Simulation summary

Formula; Space group; Case; Theory; Remark; Result
trigonal Al2 S1 Se3 Tl2; P3m1; under biaxial strain of -1% in the (0001) plane; DFT-PBEsol; -; volume 22 Å³/atom
tetragonal C3 Hf4 N1; P4/mmm; -; hybrid DFT (HSE06); doubtful: it includes the strain energy of another functional's geometry; formation energy -1.3 eV/atom
rhombohedral Au2 Sb1 Sn1; R-3m; -; hybrid DFT (HSE06); -; elastic Debye temperature 140.3 K
orthorhombic Ba2 Cd2 Cu4 Hg1 Zn1; C222; -; DFT-PBEsol; -; "longitudinal speed of sound in a polycrystal 3.167 km/s; transverse speed of sound in a polycrystal 1.473 km/s; elastic Debye temperature 177.5 K"
GeF4; I-43m; -; PET-OMat-S+D3(BJ) (machine-learned potential); -; lowest optical phonon at the zone centre (negative if imaginary) 102.4 cm⁻¹
hexagonal Ga2 Se1 Te1; P-6m2; -; PET-OMAD-S+D3(BJ) (machine-learned potential); -; "elastic constant C44 16.00 GPa; Poisson's ratio (Hill average) 0.248"
tetragonal Al1 Cu1 Te2; I-42d; -; DFT-PBEsol; -; volume 27 Å³/atom
tetragonal Ca2 Ga1 N1 Pt1; P4/mmm; -; vdW-DF-cx; -; volume 19 Å³/atom